First-principles data

Crystal	Case	Theory	Remark	Result
bare cubic TaN(100), distorted	surface N atom (bonded to 5 Ta, and to Co of the adsorbate; 0.5 Å below the adsorbate-free surface's top heavy atom) beside intact adsorbed CoCp2, coverage 0.65 per nm²	RPBE ΔSCF on r2SCAN+rVV10 geometries	its lab check passed, but had no case like this; the thin slab distorts; the surface is metastable, as it has a lower form; partly dissociated, with a bond stretched by over 18%; the slab is probably too thin, so it may be 0.4 eV off	EB(N 1s) (EF = 0, calibrated to one experimental line) 397.75 eV; binding energy offset of the nitrogen 1s photoemission peak from the substrate's own peak -0.70 eV
clean (10-10)-oriented AlN surface	N atom (in C8H24N4Ta; bonded to 2 C and Ta, and to Al of the surface; one of 2 alike) of reacted Ta(NMe2)5 (split into C8H24N4Ta (on Al and N) and C2H6N (on Al)), coverage 0.59 × 10¹⁴ cm⁻²	PBEsol ΔSCF on r2SCAN+rVV10 geometries	its lab check passed, but had no case like this; other products may be lower	N 1s core-level binding energy (CLBE, from the surface's pre-adsorption vacuum level, aligned to one measured peak) 404.29 eV; binding energy offset of the nitrogen 1s photoemission peak from the substrate's own peak 2.93 eV
HfO2(001) (monoclinic, aminated, 3.8 bridging NH2 + 3.8 bridging OH per nm²)	N atom (in C8H25HfN4; bonded to 2 C and Hf; one of 3 alike) of reacted Hf(NMe2)4 (turned into C8H25HfN4 (with H from the slab, on N and O)), coverage 0.95 × 10¹⁴ cm⁻²	PBEsol ΔSCF on r2SCAN+rVV10 geometries	its lab check passed, but had no case like this; the surface is metastable, as it has a lower form; other products may be lower	N 1s core-level binding energy (CLBE, from the surface's pre-adsorption vacuum level, aligned to one measured peak) 402.20 eV
pristine (101) facet of anatase TiO2	N atom (bonded to N, and to Ti of the surface) of intact adsorbed N2O, coverage 0.86 × 10¹⁴ cm⁻²	r2SCAN ΔSCF on r2SCAN+rVV10 geometries	less sure, as electrons probably drifted into a level that the hole pulls down	N 1s core-level binding energy (CLBE, from the surface's pre-adsorption vacuum level, aligned to one measured peak) 407.41 eV
α-cristobalite SiO2(101) with 4.9 single silanols per nm²	N atom (in C6H18N3Zr; bonded to 2 C and Zr; one of 2 alike) of the adsorbed product of the step O-Zr(NEtMe)3* + NH3 → O-Zr(NH2)(NEtMe)2* + HNEtMe (earlier: Zr(NEtMe)4 binds at O-H and loses NEtMe as HNEtMe), coverage 0.61 per nm²	HSE06 ΔSCF on r2SCAN+rVV10 geometries	its lab check passed, but had no case like this; the product may have lower forms	N 1s core-level binding energy (CLBE, from the surface's pre-adsorption vacuum level, aligned to one measured peak) 402.88 eV
hydroxylated m-ZrO2(-111) slab with 4.5 bridge-bonded OH per nm² of surface	N atom (in C12H29N3Ta; bonded to 2 C and Ta; N-C 1.46 to 1.47 Å, N-Ta 2.02 Å) of the adsorbed product of the step O-H* + Ta(NtBu)(NEt2)3 → O-Ta(NtBu)(NEt2)2* + HNEt2, coverage 0.75 × 10¹⁴ cm⁻²	r2SCAN ΔSCF on r2SCAN+rVV10 geometries	its lab check passed, but had no case like this; the product may have lower forms	N 1s core-level binding energy (CLBE, from the surface's pre-adsorption vacuum level, aligned to one measured peak) 402.30 eV
bare Cu(111) slab	N atom (bonded to 2 C and Sn, and to Cu of the surface; one of 2 alike) of intact adsorbed Sn(NMe2)4, coverage 0.67 × 10¹⁴ cm⁻²	r2SCAN ΔSCF on r2SCAN+rVV10 geometries	its lab check passed, but had no case like this; partly dissociated, with a bond stretched by over 18%; at best metastable, as a reacted form is lower	EB(N 1s) (EF = 0, calibrated to one experimental line) 397.16 eV
GaN(10-10) with coadsorbed NH2 and H, one on each first-layer Ga and N atom, respectively	surface N atom (bonded to 3 H and Ga; donating an H bond to F, donating an H bond to N; 0.1 Å above the adsorbate-free surface's top heavy atom) beside reacted HF (split into F (with no bond to the surface) and H (on N)), coverage 1.01 × 10¹⁴ cm⁻²	r2SCAN ΔSCF on r2SCAN+rVV10 geometries	its lab check passed, but had no case like this; other products may be lower	N 1s core-level binding energy (CLBE, from the surface's pre-adsorption vacuum level, aligned to one measured peak) 403.87 eV; binding energy offset of the nitrogen 1s photoemission peak from the substrate's own peak 2.80 eV; N 1s initial-state shift vs. the substrate line 1.05 eV; N 1s XPS shift due to final-state effects, measured from the substrate's own peak 1.75 eV
hydroxyl-terminated α-Al2O3(0001) at a bridging OH coverage of 15.3 nm⁻²	N atom (in a molecule with no bond to the surface; bonded to 2 C and Si; accepting an H bond from O) of intact adsorbed trimethyl(pyrrolidino)silane, coverage 0.73 × 10¹⁴ cm⁻²	PBEsol ΔSCF on r2SCAN+rVV10 geometries	its lab check passed, but had no case like this	N 1s core-level binding energy (CLBE, from the surface's pre-adsorption vacuum level, aligned to one measured peak) 402.93 eV
Ge(100)-(2×1), with one OH and one H on each dimer, and every OH on the same side of the row	N atom (in C4H12NSi; bonded to 2 C and Si; accepting an H bond from O) of the adsorbed product of the step O-H* + SiH2(NEt2)2 → O-SiH2(NEt2)* + HNEt2, coverage 0.78 per nm²	PBEsol ΔSCF on r2SCAN+rVV10 geometries	its lab check passed, but had no case like this; the product may have lower forms	N 1s core-level binding energy (CLBE, from the surface's pre-adsorption vacuum level, aligned to one measured peak) 403.40 eV
bare W(110) slab	N atom (in C2H6N; bonded to 2 C, and to 2 W of the surface) of the adsorbed product of the step Ta(NMe2)5 → Ta(NMe2)4* + NMe2*, coverage 0.88 × 10¹⁴ cm⁻²	PBEsol ΔSCF on r2SCAN+rVV10 geometries	its lab check passed, but had no case like this; the product may have lower forms	EB(N 1s) (EF = 0, calibrated to one experimental line) 398.96 eV
bare Ir(111) slab	N atom (in C8H20N2Si; bonded to 2 C and Si) of reacted SiH2(NEt2)2 (split into C8H20N2Si (on Ir) and 2 × H (on Ir)), coverage 0.63 × 10¹⁴ cm⁻²	r2SCAN ΔSCF on r2SCAN+rVV10 geometries	its lab check passed, but had no case like this; other products may be lower	EB(N 1s) (EF = 0, calibrated to one experimental line) 398.02 eV